Crystal; Space group; Method; Result
InNH3F3; No. 39; r2SCAN+rVV10; "unsigned quadrupole coupling constant (QCC) of N 1.89 MHz; max. NQR freq. (N) 1.49 MHz"
Ga2CuIr2NiTi2; No. 115; r2SCAN; "unsigned quadrupole coupling constant (QCC) of Ni 0.658 MHz; max. NQR freq. (Ni) 0.334 MHz; main component Vzz of the EFG tensor at Cu -0.12 ×10²¹ V/m²; asymmetry parameter η of the Cu EFG tensor 0.14; unsigned quadrupole coupling constant (QCC) of Cu 0.631 MHz; max. NQR freq. (Cu) 0.316 MHz"